First-principles data

DFT (r2SCAN) gives an O atom (bonded to 1 In, 1 Ga and 2 Zn; 2.81 Å from the defect) at an O vacancy (charge 0; the missing O was bonded to 1 In and 2 Zn; nearest metals Zn at 1.6 Å, Zn at 1.6 Å, In at 2.1 Å, Zn at 2.8 Å and In at 3.0 Å) in amorphous indium gallium zinc oxide with an atomic ratio of In:Ga:Zn = 1:1:2 (remark: such values missed their lab check; a learned potential made the glass; the sign means little, as η is near 1) a quadrupole coupling C_Q of ¹⁷O of -3.45 MHz and a field-gradient asymmetry η of 0.91.
rev-vdW-DF2 gives the reaction HI* → H* + I* on Ru(0001) precovered with 3.1 Me-amd per nm² (1.59 nm² cell, Me-amd: N,N'-dimethylacetamidinate) (remark: not checked against measurements) a reaction energy (each species adsorbed separately) of -2.36 eV.
hybrid DFT (HSE06) gives oxygen-site sulfur (S_O) in Hf1 O4 Zr1 [Pc] (on the O site with 1 Hf + 2 Zr neighbours at a mean 2.11 Å, net spin 0 μB at charge 0 and 1 μB at charge -1, in a metastable form at charge 0) (remark: the host also self-traps holes; such energies were too low in their lab check) a vertical emission energy if radiative (hole capture at charge -1) of 4.41 eV.
hybrid DFT (HSE06) gives Zr on Ga's site in zinc-blende GaAs [F-43m] (charge 0, spin 1/2, about D2 symmetry, nucleus: Ga with 4 As at 2.44 to 2.46 Å, 4.05 Å from the atom with the most spin, mean of 4 alike) (remark: the isotropic part lacks core polarization) an isotropic ⁶⁹Ga hyperfine coupling a of 109 MHz and an axial ⁶⁹Ga hyperfine coupling b (A∥ = a + 2b) of 2.39 MHz.